Sn2TiSrBa2O9 [P-3m1, #164] by LDA+U (remark: doubtful: the cell and its end members may not have kept one structure) → ΔH_mix relative to Ba3TiSn2O9 (P-3m1) and Sr3TiSn2O9 (P-3m1) 3.073 meV atom⁻¹